First-principles data

monoclinic PbGeSi₁₆C₂ in Cm | GFN1-xTB (tight binding) (remark: doubtful: it includes the strain energy of another functional's geometry) | energy of mixing ΔE_mix (reference states: GeSi₈C and PbSi₈C, both in space group R3m): -20.66 meV atom⁻¹